monoclinic sodium zirconate [No. 12] was studied in HSE, where its theoretical E_g equals 6.10 eV.

orthorhombic SrSc2ThO6 [No. 31] was studied in r²SCAN, where its theoretical E_g equals 4.71 eV.

Within HSEsol, orthorhombic BaMgPoTe [No. 24] is found to have a theoretical E_g of 1.85 eV.

Within HSE, rhombohedral calcium nitride chloride [No. 166] is found to have a theoretical E_g of 3.56 eV.